We ran HSE06 on orthorhombic Al3Cu3Ni3NbTi2 [Imm2] (at 15 GPa) and found that its DOS within ~0.4 eV of EF is 0.205 states/eV per atom.